First-principles data

[PBEsol] GaIn5N5As (Cm), biaxial ε∥ = +2%, (001) plane: electronic density of states near the Fermi level (within about 0.4 eV) = 0.073 states/eV per atom, elastic strain energy = 7.166 meV per atom, average in-plane stress (tensile positive) = 3.437 GPa
[MACE-MPA-0 (machine-learned potential)] Mn3Pt2Fe3 (R-3m) (remark: not the ground state): volume = 13.5 A^3/atom